{"formula": "IrPdGe2", "sg": "Pmc21", "xc": "DFT (LDA)", "remark": "doubtful: it includes the strain energy of another functional's geometry", "heat of formation [eV atom⁻¹]": -0.4}
{"formula": "AlGa₃TlN₅", "sg": "R3m, no. 160", "xc": "PET-MAD-S 1.6+D3(BJ) (machine-learned potential)", "heat of formation [eV atom⁻¹]": -0.5}
{"formula": "Ta₃Zr₂C₅", "sg": "C2/m, no. 12", "xc": "DFT-PBE", "remark": "doubtful: it includes the strain energy of another functional's geometry", "heat of formation [eV atom⁻¹]": -0.8}
{"formula": "GeGa4Te7", "sg": "P-3m1", "xc": "DFT (LDA)", "remark": "doubtful: it includes the strain energy of another functional's geometry", "heat of formation [eV atom⁻¹]": -0.2}
{"formula": "tetragonal rutile vanadium dioxide", "xc": "DFT-PBEsol", "remark": "doubtful: it includes the strain energy of another functional's geometry", "heat of formation [eV atom⁻¹]": -2.4, "measured": "formation enthalpy -713 kJ/mol, or -2.46 eV/atom (tetragonal)"}
{"formula": "TiSn3S4Te4", "sg": "C2/m", "xc": "DFT-r2SCAN", "heat of formation [eV atom⁻¹]": -0.5}
{"formula": "palladium monosilicide (PdSi)", "sg": "Pmmn, no. 59", "xc": "PET-OMat-S (machine-learned potential)", "heat of formation [eV atom⁻¹]": -0.5, "measured": "PdSi (Pnma): formation enthalpy -54 kJ/mol"}
{"formula": "Ga₃AlP₂Sb₂", "sg": "Cm, no. 8", "xc": "SevenNet-l3i5 (machine-learned potential)", "remark": "doubtful: it includes the strain energy of another functional's geometry", "heat of formation [eV atom⁻¹]": 0.0}
{"formula": "WSiC₂", "sg": "P3m1, no. 156", "xc": "LAK", "remark": "doubtful: it includes the strain energy of another functional's geometry", "heat of formation [eV atom⁻¹]": 0.2}
{"formula": "AlTlSSe", "sg": "R3m, no. 160", "xc": "SevenNet-l3i5 (machine-learned potential)", "heat of formation [eV atom⁻¹]": -0.7}
{"formula": "Fe3Pt4Ni5", "sg": "Pmmm", "xc": "DFT-PBEsol", "heat of formation [eV atom⁻¹]": -0.2}
{"formula": "Pb2ZrHfO6", "sg": "Fm-3m", "xc": "SevenNet-0 (machine-learned potential)", "heat of formation [eV atom⁻¹]": -2.5}
{"formula": "NbZrHf₂N₄", "sg": "P2/m, no. 10", "xc": "SevenNet-0 (machine-learned potential)", "heat of formation [eV atom⁻¹]": -1.6}
{"formula": "HfTiRu2O8", "sg": "P2/m", "xc": "DFT-PBE", "heat of formation [eV atom⁻¹]": -2.0}
{"formula": "InAlP2", "sg": "P-4m2", "xc": "PET-OMAD-S (machine-learned potential)", "heat of formation [eV atom⁻¹]": -0.4}
{"formula": "VSn4S9Se", "sg": "P3m1", "xc": "DFT (LDA)", "heat of formation [eV atom⁻¹]": -0.6}
{"formula": "AlBN₂", "sg": "P-3m1, no. 164", "xc": "DFT (LDA)", "heat of formation [eV atom⁻¹]": -0.9}
{"formula": "InScN₂", "sg": "Amm2, no. 38", "xc": "SCAN", "remark": "doubtful: it includes the strain energy of another functional's geometry", "heat of formation [eV atom⁻¹]": -1.0}
{"formula": "Cd4SSe3", "sg": "P3m1", "xc": "PET-OMat-S (machine-learned potential)", "heat of formation [eV atom⁻¹]": -0.6}
{"formula": "Al₂LuLaO₆", "sg": "P-3m1, no. 164", "xc": "DFT-PBE", "heat of formation [eV atom⁻¹]": -3.1}
{"formula": "BaSrHf2O6", "sg": "P4/mmm", "xc": "MACE-MPA-0 (machine-learned potential)", "heat of formation [eV atom⁻¹]": -3.5}
{"formula": "NiHfSi₄", "sg": "R-3m, no. 166", "xc": "DFT-r2SCAN", "remark": "doubtful: it includes the strain energy of another functional's geometry", "heat of formation [eV atom⁻¹]": -0.3}
{"formula": "GeSi₄C₅", "sg": "R3m, no. 160", "xc": "DFT-PBE", "heat of formation [eV atom⁻¹]": -0.1}
{"formula": "Zr₂Hf₃S₃Se₇", "sg": "P3m1, no. 156", "xc": "r2SCAN+D3(BJ)", "heat of formation [eV atom⁻¹]": -1.7}
{"formula": "Al₆NiCu₂Ru₃", "sg": "Cmmm, no. 65", "xc": "TPSS", "remark": "doubtful: it includes the strain energy of another functional's geometry", "heat of formation [eV atom⁻¹]": -0.6}
{"formula": "Cd₂Br₃I", "sg": "P-6m2, no. 187", "xc": "PET-MAD-S 1.6 (machine-learned potential)", "heat of formation [eV atom⁻¹]": -0.9}
{"formula": "YSc₄N₅", "sg": "C2/m, no. 12", "xc": "SevenNet-l3i5+D3(BJ) (machine-learned potential)", "heat of formation [eV atom⁻¹]": -2.0}
{"formula": "GaCo₄AuS₈", "sg": "F-43m, no. 216", "xc": "PET-OMat-S (machine-learned potential)", "heat of formation [eV atom⁻¹]": -0.4}
{"formula": "NiFeF₄", "sg": "Cmmm, no. 65", "xc": "DFT-PBE", "heat of formation [eV atom⁻¹]": -1.8}
{"formula": "PbSnSi", "sg": "Cm, no. 8", "xc": "PET-OMAD-S (machine-learned potential)", "heat of formation [eV atom⁻¹]": 0.2}
{"formula": "Al8P7As", "sg": "Pmm2", "xc": "DFT-PBE", "heat of formation [eV atom⁻¹]": -0.6}
{"formula": "cadmium thioaluminate (CdAl₂S₄)", "sg": "I-4, no. 82", "xc": "PET-MAD-S 1.6 (machine-learned potential)", "heat of formation [eV atom⁻¹]": -1.2}